Simulation summary

Sc2InGaO6 in P-3m1, -0.8% biaxial strain in the (0001) plane by rev-vdW-DF2 => average electron effective mass 0.30 m_0
SnSiO4 in F-43m by SCAN => average electron effective mass 0.50 m_0
BaTiO₃ in I4/m by r2SCAN => average electron effective mass 3.80 m_0 [lab value: BaTiO3 (P4mm): electron mass 6.5 m_e (n-type)]
Al₁₂As₉SbP₂ in Pm, (010) plane strained biaxially by +1.2% by PBEsol (remark: doubtful) => average electron effective mass 0.32 m_0
ZrSi₃O₈ in P4̄m2, (001) plane strained biaxially by -1.5% by PBEsol => average electron effective mass 0.77 m_0
Cd2ZnSeTe2 in Imm2 by LDA => average electron effective mass 0.06 m_0
TiSn2SiO8 in P3m1, at 4 GPa by PBEsol => average electron effective mass 0.79 m_0
La₃LuO₆ in R3̄ by SCAN => average electron effective mass 0.56 m_0
Al₃P₃N₈ in P6̄ by LDA => average electron effective mass 0.49 m_0
orthorhombic MgGeN₂, -2.25% (001) biaxial strain, out-of-plane dimension fixed by PBE => average electron effective mass 0.26 m_0
BiInSe₂Te in R3m by PBEsol+D3 => average electron effective mass 0.15 m_0
Ba2As2O5 in P21/c by PBE => average electron effective mass 1.10 m_0
spinel CoRh₂O₄, (001) plane strained biaxially by -1% by PBEsol (remark: doubtful: the gap is so narrow that the bands may be inverted) => average electron effective mass 0.32 m_0
Ge₂STe in Cm, (001) plane strained biaxially by -2% by r2SCAN => average electron effective mass 0.25 m_0
CuBiSbCl in P3m1, at 1 GPa by LDA => average electron effective mass 0.28 m_0
Sn₂Ge₂P₂IBr, nanosheet, biaxial in-plane strain ε = -1.5% by PBE => average electron effective mass 0.23 m_0
LuSiGeNbO8 in I-4m2, on the lattice of LaSiGeNbO8 by r2SCAN => average electron effective mass 2.91 m_0
Sb₂S₃ in C2/m by PBE+D3(BJ) => average electron effective mass 0.24 m_0
CaH₁₂O₆Br₂ in P321, +0.5% strain applied along the [0001] axis by LAK => average electron effective mass 0.41 m_0
HfGeSi₄N₈ in R3m, (101̄0) plane strained biaxially by -1% by optB88-vdW => average electron effective mass 0.36 m_0
TiSn₂SSe₅ in P3m1 by MS2 => average electron effective mass 0.72 m_0
HfSn₃O₈ in C222 by PBEsol => average electron effective mass 0.32 m_0
GeSiO₄ in C222₁, ε = +2% along [001], all other strain components zero by PBE => average electron effective mass 0.53 m_0
Cs3BrI2 in C2/m by PBE+D3(BJ) => average electron effective mass 0.30 m_0
Na4ZrCO6 in C2, +3% biaxial strain in the (010) plane by PBE => average electron effective mass 0.59 m_0
GeBiSbTe₄ in R3̄m by r2SCAN+rVV10 => average electron effective mass 0.11 m_0
ZnSnO3 in R3c, +3% biaxial strain in the (0001) plane by LDA => average electron effective mass 0.14 m_0
LuNbO4 in P-4m2 by LDA (remark: doubtful) => average electron effective mass 0.55 m_0
CaMgNH in I4̄m2 by r2SCAN => average electron effective mass 0.45 m_0
Li4SrSe2I2 in P4/mmm, -2% uniaxial strain along [110] by PBE => average electron effective mass 0.54 m_0
NaAgLi₂H₈N₄ in C2 by PBE+D3(BJ) => average electron effective mass 0.57 m_0
PbGe₄Se₃Te₂ in R3m, (0001) plane strained biaxially by +2.4% by r2SCAN => average electron effective mass 0.25 m_0